{"formula": "Co4Mg3Si4", "sg": "No. 217", "case": "Cd_Mg, 1 in 12", "xc": "MACE-MPA-0 (machine-learned potential)", "substitutional energy [eV]": 0.74}
{"formula": "Ir2YSi2", "sg": "No. 67", "case": "Hf_Y, 1 in 6", "xc": "PBEsol", "substitutional energy [eV]": 1.06}
{"formula": "SnCuCa", "sg": "No. 129", "case": "Ni_Cu, 1 in 8", "xc": "r2SCAN+rVV10", "substitutional energy [eV]": 0.01}
{"formula": "InAuMg", "sg": "No. 216", "case": "Cd_In, 1 in 16", "xc": "r2SCAN+D3(BJ)", "remark": "doubtful", "substitutional energy [eV]": 0.35}
{"formula": "LaAgSb", "sg": "P63/mmc", "case": "Si substituting for Sb, 1 in 12", "xc": "HSE06", "remark": "doubtful: it includes the strain energy of another functional's geometry", "substitutional energy [eV]": 1.20}
{"formula": "Ga6P3As2Sb", "sg": "Cm", "case": "Ge substituting for As (site 2 of 2), 1 in 6", "xc": "LDA", "remark": "doubtful: it includes the strain energy of another functional's geometry", "substitutional energy [eV]": 0.90}
{"formula": "Zn2Pd3Nb", "sg": "No. 123", "case": "Ta_Nb, 1 in 4", "xc": "PET-OMAD-S (machine-learned potential)", "substitutional energy [eV]": -0.02}
{"formula": "Y2BaO4", "sg": "No. 227", "case": "Rb_Ba, 1 in 8", "xc": "r²SCAN", "substitutional energy [eV]": 4.95}